Calculated properties

In4Te2SeS [P3m1] | PET-OMat-S+D3(BJ) (machine-learned potential) (remark: without LO-TO splitting) | top optical phonon 231 cm-1
LaBiAl2O6 [R32], +1.12% [1-100]/[0001] shear strain | WC (remark: doubtful: the cells may differ in a second way, such as a distortion that only some of them made, so their differences needn't come from the stated change) | hole mass (harmonic mean over directions) 1.311 m_e | energy relative to the unstrained cell 0.198 meV/atom | shear stress 0.894 GPa
CSi7 [Cm] | GGA-PBEsol | density of states within about 0.2 eV of the Fermi level 0.104 states/eV per atom
SiGe [Pnma], +2% uniaxial strain along [010] | Tersoff (force field) | volume 21.5 Å³/atom
fcc gold | GGA-PBEsol | density 19.29 g/cm³ | mean distance to the nearest neighbour 2.884 Å | lattice constant a 4.078 Å | mean distance from the Au site to its 12 nearest neighbours 2.884 Å; vs observed: density = 19.3 g/cm³ (pure), a = 4.079 Å (fcc, 298 K, X-ray diffraction)
rock-salt stannous telluride [Fm-3m] | PW91 (remark: doubtful: it includes the strain energy of another functional's geometry) | energy of formation -0.28 eV/atom; vs observed: formation enthalpy = -61.3 kJ/mol (298 K)
NaVO2 [R-3m], (001) biaxial strain, ε = -1.5% | SevenNet-l3i5+D3(BJ) (machine-learned potential) (remark: not the ground state) | volume 10.5 Å³/atom
InScSi2O7 [C2] | GGA-PBEsol | hole mass (harmonic mean over directions) 2.507 m_e
SnGeTi2O8 [Pmmm], -0.8% uniaxial strain along [001] | HSE (remark: doubtful: it includes the strain energy of another functional's geometry) | energy relative to the unstrained cell 0.065 meV/atom
Ta5VN3 [Cm] | r²SCAN | volume 12.9 Å³/atom
Cd2Ge2SSeTe2 [Pm] | GGA-PBEsol | density of states at the Fermi level 0.154 states/eV per atom
CdF2 (cadmium difluoride) [P4_2/mnm], (001) biaxial strain, ε = -2.4% | GGA-PBE | mean electron mass 0.42 m_e; vs observed: unstrained CdF2 (Fm-3m): electron mass = 0.4 m_e